Calculations on AlGa2N3 (Imm2, no. 44) with HSE06 yield a formation energy of -0.86 eV/atom. With Boltzmann equation in r2SCAN+U, we obtain for MgVSiO4 (Imma) (remark: without scattering by spins) a ratio of κ_ph along the most conductive direction to that along the least conductive (300 K, Boltzmann equation, r²SCAN+U) of 1.38, a lattice thermal conductivity along the least conductive direction at 300 K (BTE, r2SCAN+U) of 16.53 W m-1 K-1 and a mean phonon thermal conductivity κ_ph at 300 K calculated using r2SCAN with a Hubbard U correction of 19.5 W m-1 K-1. With HSE06, we obtain for CaMgMn2O4 (Cmmm) a calculated min. direct gap of 3.91 eV. With strained cells' stresses (r2SCAN+rVV10), we obtain for RhTeY (F-43m, no. 216) (temperature: 600, bands: hse06, carriers: holes, doping: 19) a P-wave modulus (AMSET input) of 177 GPa.